Computed values

Q: What does r²SCAN+rVV10 give for CsTaS₅ [P2₁]?
A: The net moment is 0.00 μB per atom.